Calculated properties

| crystal | system | theory | remark | result |
|---|---|---|---|---|
| reaction of Si(OSiH3)2(OH)–OSiH3 (model compound for SiO2) with H3PO4 and the H3O⁺ ion that cleaves the Si–O linkage in water | 3 extra explicit H2O, [preassociated etchant] = 1 M, associative mechanism | PBE0-D3(BJ)/SMD//B3LYP-D4 | this method missed its lab check; the change with temperature is unreliable | log10 of the Eyring rate per bond in s⁻¹ (80 °C, 1 mol/L of preassociated etchant) -0.5; log10 of the Eyring rate per bond in s⁻¹ (160 °C, 1 mol/L of preassociated etchant) -0.3 |
| Si–N bond cleavage by aqueous H2PO4⁻ in the silicon nitride cluster model Si(NH2)2(OH)-NH2 | 3 additional explicit water molecules, 1 M etchant, associative mechanism | PBE0-D3(BJ)/SMD//B3LYP-D4 | this method missed its lab check; the change with temperature is unreliable; ωB97M-V's Si-N barriers are far below those from measured etch rates | log10 of the Eyring rate per bond in s⁻¹ (80 °C, 1 mol/L of etchant) 8.0; log10 of the Eyring rate per bond in s⁻¹ (160 °C, 1 mol/L of etchant) 7.2 |
| NH2O⁻-induced Si–Si bond breaking in SiH(OSiH3)2–SiH3 in water (cluster model for native silicon oxide) | 3 additional explicit water molecules, 1 M etchant, associative mechanism | LC-ωPBE-D3(BJ)/SMD//B3LYP-D4 | this method missed its lab check; the change with temperature is unreliable | log10 of the Eyring rate per bond in s⁻¹ (80 °C, 1 mol/L of etchant) 6.5 |
| aqueous oxidation of the Ge-Si bond of Ge(OH)-Si at a corner of a ten-atom cage cut from silicon and capped with H, as on a (111) face, with Si elsewhere (a cluster model of SiGe) by HO2⁻ | extra explicit H2O: 3, etchant: 1 mol/L, reaction type: multistep oxidation | ωB97M-V/C-PCM//B3LYP-D4 | this method missed its lab check; the change with temperature is unreliable; ωB97M-V's barriers for Ge and SiGe are far above those from measured etch rates | log10 of the Eyring rate per bond in s⁻¹ (80 °C, 1 mol/L of etchant) 7.6 |
| the aqueous cleavage of the Si-O bond of Si(OH)3-OB(OH)3⁻ (a cluster model of borosilicate glass) by H2F3⁻ | 3 further explicit waters, etchant at 1 mol/L, associative path | LC-ωPBE-D3(BJ)/SMD//B3LYP-D4 | this method missed its lab check; the change with temperature is unreliable; continuum solvation is poor at so high a charge | log10 of the Eyring rate per bond in s⁻¹ (80 °C, 1 mol/L of etchant) 3.4 |
| HF2⁻-mediated Hf–O bond scission in the HfO2 model cluster Hf(OH)3-OHf(OH)3 in water | no further explicit solvent waters, etchant at 1 M, metal binds the new group first | PBE0-D3(BJ)/SMD//B3LYP-D4 | this method missed its lab check; a lower path may exist; the metal has fewer neighbors than in many solids, so may react far more easily than its film; the metal may hold too few waters; with so few waters the barrier may be far off; ωB97M-V's barriers on metals are below measured ones; forms with a further bridge, which can be much lower, were left out | log10 of the Eyring rate per bond in s⁻¹ (25 °C, 1 mol/L of etchant) 2.9 |
| breaking of the silicon-silicon bond in Si(SiH3)F2-SiH3 (a molecular model of silicon) by the HF2⁻ ion in water | 6 additional explicit water molecules, 1 M etchant, associative mechanism | LC-ωPBE-D3(BJ)/SMD//B3LYP-D4 | this method missed its lab check; the change with temperature is unreliable; rough, as its top isn't a saddle; B3LYP-D4 and ωB97M-V disagree, so the saddle may be misplaced | log10 of the Eyring rate per bond in s⁻¹ (80 °C, 1 mol/L of etchant) 1.6 |
| the aqueous cleavage of the Si-O bond of SiF3-OGe(OH)3 (a cluster model of SiGe's oxide) by water (helped by H3PO4) | 3 further explicit waters, etchant at 1 mol/L, associative path | ωB97M-V/C-PCM//B3LYP-D4 | this method missed its lab check; the change with temperature is unreliable | log10 of the Eyring rate per bond in s⁻¹ (80 °C, 1 mol/L of etchant) 4.0; log10 of the Eyring rate per bond in s⁻¹ (160 °C, 1 mol/L of etchant) 3.3 |
| cleavage of the Al–O bond by HBr in water for the Al(OH)2(H2O)-OAl(OH)2(H2O) cluster model of Al2O3 | direct reaction with 1 M pre-associated etchant without forming an adduct, 3 extra explicit solvent waters | LC-ωPBE-D3(BJ)/SMD//B3LYP-D4 | this method missed its lab check; the change with temperature is unreliable; the metal has fewer neighbors than in many solids, so may react far more easily than its film; the metal may hold too few waters; ωB97M-V's barriers on metals are below measured ones; forms with a further bridge, which can be much lower, were left out | log10 of the Eyring rate per bond in s⁻¹ (80 °C, 1 mol/L of preassociated etchant) 3.8 |
| OH⁻-mediated Ti–O bond scission in the TiO2 model cluster Ti(OH)3-OTi(OH)3 in water | 6 additional explicit water molecules, 1 M etchant, hydrolysis | r²SCAN-D4/SMD//B3LYP-D4 | this method missed its lab check; the change with temperature is unreliable; the metal has fewer neighbors than in many solids, so may react far more easily than its film; the metal may hold too few waters; ωB97M-V's barriers on metals are below measured ones; forms with a further bridge, which can be much lower, were left out | log10 of the Eyring rate per bond in s⁻¹ (80 °C, 1 mol/L of etchant) 7.1 |
| aqueous Y-O scission with F⁻ as the etching species (Y(OH)2(H2O)-OY(OH)2(H2O) cluster for Y2O3) | microsolvated by 3 extra waters, 1 mol/L etchant, metal binds the entering ligand first | PBE0-D3(BJ)/SMD//B3LYP-D4 | this method missed its lab check; the change with temperature is unreliable; rough, as its top isn't a saddle; the metal has fewer neighbors than in many solids, so may react far more easily than its film; the metal may hold too few waters; ωB97M-V's barriers on metals are below measured ones; forms with a further bridge, which can be much lower, were left out | log10 of the Eyring rate per bond in s⁻¹ (80 °C, 1 mol/L of etchant) 8.7 |
| HF2⁻-mediated Si–Ge bond scission in the SiGe model cluster Si(OH)F2-GeH3 in water | 3 additional explicit water molecules, 1 M etchant, associative mechanism | PBE0-D3(BJ)/SMD//B3LYP-D4 | this method missed its lab check; the change with temperature is unreliable; ωB97M-V's barriers for Ge and SiGe are far above those from measured etch rates | log10 of the Eyring rate per bond in s⁻¹ (80 °C, 1 mol/L of etchant) 5.0 |